Simulation summary

According to PET-OMat-S (machine-learned potential), P substituting for Se (PSe) in MoSeTe (space group P3̄m1, no. 164) (on 1 of 8 sublattice sites) (remark: doubtful: it includes the strain energy of another functional's geometry) has a substitution energy E_sub of 1.0 eV.
At the MACE-MPA-0+D3(BJ) (machine-learned potential) level, Cl substituting for O in rutile SnO2 (space group P42/mnm) (1 in 32) shows a substitution energy E_sub of 3.0 eV.
According to PET-OMat-S (machine-learned potential), a neutral In vacancy in LiInTi2O6 (space group R3) (40-atom cell, from the pure elements) has an E_f of 7.9 eV.
According to PBEsol+D3, the BiCuOTe(100) surface (space group P4/nmm, no. 129) (8.0 Å thick) (remark: doubtful: it includes the strain energy of another functional's geometry) has a surface energy per unit area of 0.7 J/m2.
According to PBEsol, Al₃In₂P₅ (space group Cm, no. 8) has a computed largest Eg near the Fermi energy of 1.201 eV and a computed occupied-unoccupied gap of 1.201 eV.
At the PBE level, the TiHfGe₂Si₂(110) surface (space group F222, no. 22) (6.5 Å thick) shows a work function φ of 4.6 eV.
At the PBE level, In4Ga4P2Sb5As (space group Fmm2) shows a ρ of 5.177 g/cm^3, a ⟨dNN⟩ of 2.603 Å, an a-axis lattice constant of 8.706 Å, a length of lattice vector b of 8.777 Å, a c-axis length of 24.91 Å and an avg. distance from As to its 4 NNs of 2.608 Å.
According to PBEsol, the MoHfSi(100) surface (space group Pnma, no. 62) (3.5 Å thick) has a surface energy per unit area of 2.9 J/m2.
According to WC, the MnFeSSe(112̄0) surface (space group R3m, no. 160) (7.0 Å thick) (remark: doubtful) has a DOS near EF (about ±0.2 eV) of 0.741 states/eV per atom, a spin polarisation in the vicinity of the Fermi level of -10.95 % and a maximum atom-resolved spin moment of 3.323 μB.
Measurements on bulk AlN (adamantine, P63mc) find a band gap of 6.2 eV (300 K). At the PBE+D3(BJ) level, the wurtzite aluminum nitride(101̄0) surface (space group P6₃mc, no. 186) (5.4 Å thick) shows a computed bandgap of 2.6 eV.
According to SevenNet-l3i5 (machine-learned potential), Si substituting for N in Zr3N4 (space group I41/amd) (1 in 16) has a substitution energy E_sub of 3.2 eV.
At the SevenNet-0 (machine-learned potential) level, HgCd₅STe₅ (space group P1, no. 1) shows an atomic volume of 35 A^3/atom.